When Te_{O} in c-In₂O₃ (total magnetization (μB): 0 for q = +6, 1 for q = +5, metastable minimum for q = +6) is calculated with DD-r2SCAN (remark: it has rearranged away from the named sites; a lower state was found; one charge is never the lowest (negative U); an unsure charge correction; such values missed their lab check), the relaxation energy (charge +6, from the geometry of charge +5) is 1.65 eV. When the (Zn_{Al} + V_{N}) complex in w-AlN (net magnetization 1 μB (q = +1), 0 μB (q = 0)) is calculated with HSE06 (remark: such values missed their lab check), the relaxation energy (charge +1, from the geometry of charge 0) is 1.03 eV, the Huang Rhys factor (charge +1, from the geometry of charge 0) is 32, the effective phonon energy (charge +1, along the +1/0 configuration coordinate) is 28 meV, the relaxation energy (charge 0, from the geometry of charge +1) is 1.18 eV, the Huang Rhys factor (charge 0, from the geometry of charge +1) is 30 and the effective phonon energy (charge 0, along the +1/0 configuration coordinate) is 34 meV. When N_{O} in ordered Hf₀.₅Zr₀.₅O₂ (Pc) (O site, CN = 2 Hf + 1 Zr, ⟨d⟩ = 2.11 Å, M = 0 μB (q = +1) and 1 μB (q = 0)) is calculated with r2SCAN (remark: a lower electronic state was found; one charge is never the lowest (negative U); such values missed their lab check), the relaxation energy (charge +1, from the geometry of charge 0) is 1.55 eV. We ran HISS on the (Al_{Si} + Si_{C}) complex in 4H-SiC (on the quasi-cubic site of C and the quasi-cubic site of Si, net spin 1 μB at charge 0 and 0 μB at charge -1) (remark: the pair isn't bound at some charges; such values missed their lab check) and found that its relaxation energy (charge 0, from the geometry of charge -1) is 0.46 eV, its Huang Rhys factor (charge 0, from the geometry of charge -1) is 7.8, its effective phonon energy (charge 0, along the 0/-1 configuration coordinate) is 52 meV, its relaxation energy (charge -1, from the geometry of charge 0) is 0.50 eV, its Huang Rhys factor (charge -1, from the geometry of charge 0) is 7.6 and its effective phonon energy (charge -1, along the 0/-1 configuration coordinate) is 59 meV. When Ge on Si's site next to Pt on Si's site in diamond cubic Si (Fd-3m) (net spin 0 μB at charge 0 and 1 μB at charge -1) is calculated with HSE06 (remark: the spin is unsure; the pair isn't bound at some charges; such values missed their lab check), the relaxation energy (charge 0, from the geometry of charge -1) is 0.14 eV, the Huang Rhys factor (charge 0, from the geometry of charge -1) is 10, the effective phonon energy (charge 0, along the 0/-1 configuration coordinate) is 14 meV, the relaxation energy (charge -1, from the geometry of charge 0) is 0.14 eV, the Huang Rhys factor (charge -1, from the geometry of charge 0) is 13 and the effective phonon energy (charge -1, along the 0/-1 configuration coordinate) is 11 meV. When Sb_{Zn} in cubic ZnTe (net magnetization 0 μB (q = +1), 1 μB (q = 0)) is calculated with HISS (remark: such values missed their lab check), the relaxation energy (charge +1, from the geometry of charge 0) is 0.73 eV and the relaxation energy (charge 0, from the geometry of charge +1) is 0.79 eV. When C on O's site in hexagonal La2O3 (P-3m1) (net spin 0 μB at charge +6 and 1 μB at charge +5, in a metastable form at charge +5) is calculated with r2SCAN (remark: it has rearranged away from the named sites; one charge is never the lowest (negative U); an unsure charge correction; such values missed their lab check), the relaxation energy (charge +6, from the geometry of charge +5) is 0.98 eV and the relaxation energy (charge +5, from the geometry of charge +6) is 1.08 eV. We ran r2SCAN on Ba on Hf's site next to F on O's site in monoclinic HfO2 (P21/c) (on the O site with 3 Hf neighbours at a mean 2.08 Å, net spin 1 μB at charge 0 and 0 μB at charge -1) (remark: one charge is never the lowest (negative U); from an extrapolated curve; such values missed their lab check) and found that its relaxation energy (charge 0, from the geometry of charge -1) is 0.91 eV and its Huang Rhys factor (charge 0, from the geometry of charge -1) is 39. When the (N_{O} + Sn_{In}) complex in ZnGaInO₄ (P2/m) (ordered cations, In site: 6 O, ⟨d⟩ = 2.19 Å, O site: 1 Ga + 3 In, ⟨d⟩ = 2.15 Å, M = 1 μB (q = +1) and 0 μB (q = 0)) is calculated with HISS (remark: the pair isn't bound at some charges; such values missed their lab check), the relaxation energy (charge +1, from the geometry of charge 0) is 1.17 eV, the Huang Rhys factor (charge +1, from the geometry of charge 0) is 36, the effective phonon energy (charge +1, along the +1/0 configuration coordinate) is 28 meV, the relaxation energy (charge 0, from the geometry of charge +1) is 1.30 eV, the Huang Rhys factor (charge 0, from the geometry of charge +1) is 37 and the effective phonon energy (charge 0, along the +1/0 configuration coordinate) is 32 meV. We ran HSE06 on the (B_{Ga} + Be_{Ga}) complex in α-GaN (net magnetization 1 μB (q = 0), 0 μB (q = -1)) (remark: the pair isn't bound at some charges; from an extrapolated curve; such values missed their lab check) and found that its relaxation energy (charge 0, from the geometry of charge -1) is 1.23 eV and its Huang Rhys factor (charge 0, from the geometry of charge -1) is 29. When the (C_{Si} + Hᵢ) complex in zinc-blende Si₀.₅Ge₀.₅ (F-43m) (ordered-alloy cell, N↑ − N↓ equivalent to 0 μB with defect charge +1 and 1 μB with defect charge 0) is calculated with DD-r2SCAN (remark: the same atoms are lower as another defect; such values missed their lab check), the relaxation energy (charge +1, from the geometry of charge 0) is 0.12 eV, the Huang Rhys factor (charge +1, from the geometry of charge 0) is 5.8, the effective phonon energy (charge +1, along the +1/0 configuration coordinate) is 20 meV, the relaxation energy (charge 0, from the geometry of charge +1) is 0.09 eV, the Huang Rhys factor (charge 0, from the geometry of charge +1) is 5.2 and the effective phonon energy (charge 0, along the +1/0 configuration coordinate) is 18 meV. When Sb_{Ga} in zinc-blende GaAs (net magnetization 1 μB (q = +1), 0 μB (q = 0)) is calculated with HSE06 (remark: such values missed their lab check), the relaxation energy (charge +1, from the geometry of charge 0) is 0.19 eV, the Huang Rhys factor (charge +1, from the geometry of charge 0) is 21, the effective phonon energy (charge +1, along the +1/0 configuration coordinate) is 8 meV, the relaxation energy (charge 0, from the geometry of charge +1) is 0.14 eV, the Huang Rhys factor (charge 0, from the geometry of charge +1) is 15 and the effective phonon energy (charge 0, along the +1/0 configuration coordinate) is 9 meV. When Al on Si's site next to As on Si's site in alpha-quartz SiO2 (P3221) (net spin 1 μB at charge -1 and 0 μB at charge -2) is calculated with HISS (remark: one charge is never the lowest (negative U); the pair isn't bound at some charges; such values missed their lab check), the relaxation energy (charge -1, from the geometry of charge -2) is 1.75 eV, the Huang Rhys factor (charge -1, from the geometry of charge -2) is 42, the effective phonon energy (charge -1, along the -1/-2 configuration coordinate) is 36 meV, the relaxation energy (charge -2, from the geometry of charge -1) is 2.03 eV, the Huang Rhys factor (charge -2, from the geometry of charge -1) is 46 and the effective phonon energy (charge -2, along the -1/-2 configuration coordinate) is 39 meV. When Cu on Al's site in rhombohedral LaAlO3 (R-3c) (net spin 0 μB at charge +2 and 1 μB at charge +1) is calculated with r2SCAN (remark: the spin is unsure; one charge would lose its carrier to a band; such values missed their lab check), the relaxation energy (charge +2, from the geometry of charge +1) is 0.53 eV, the Huang Rhys factor (charge +2, from the geometry of charge +1) is 11, the effective phonon energy (charge +2, along the +2/+1 configuration coordinate) is 32 meV, the relaxation energy (charge +1, from the geometry of charge +2) is 0.62 eV, the Huang Rhys factor (charge +1, from the geometry of charge +2) is 12 and the effective phonon energy (charge +1, along the +2/+1 configuration coordinate) is 37 meV. When As_{Al} in sapphire (Al₂O₃) (net magnetization 0 μB (q = 0), 1 μB (q = -1)) is calculated with HSE06 (remark: such values missed their lab check), the relaxation energy (charge 0, from the geometry of charge -1) is 2.07 eV, the Huang Rhys factor (charge 0, from the geometry of charge -1) is 62, the effective phonon energy (charge 0, along the 0/-1 configuration coordinate) is 29 meV, the relaxation energy (charge -1, from the geometry of charge 0) is 2.52 eV, the Huang Rhys factor (charge -1, from the geometry of charge 0) is 87 and the effective phonon energy (charge -1, along the 0/-1 configuration coordinate) is 26 meV. When the (Sn_{C} + Hᵢ) complex in C (Fd-3m) (net magnetization 0 μB (q = +1), 1 μB (q = 0)) is calculated with HISS (remark: the pair isn't bound at some charges; such values missed their lab check), the relaxation energy (charge +1, from the geometry of charge 0) is 1.75 eV and the relaxation energy (charge 0, from the geometry of charge +1) is 0.93 eV.